Calculated properties

## diamond cubic Si [Fd-3m], defect pair of a substitutional As atom and a C interstitial, charge 0, spin 1/2, about Cs symmetry, nucleus: Si with 1 C at 1.86 Å and 3 Si at 2.32 to 2.43 Å, 1.86 Å from the atom with the most spin
HSE06 results
remark: sensitive to the k-mesh
Voronoi spin population of the atom: 0.010 electrons
Ns↑ − Ns↓ in the atom's PAW sphere: -0.004 electrons
PAW-sphere p spin population of the atom: -0.011 electrons
integrated d spin density inside the atomic PAW sphere: 0.012 electrons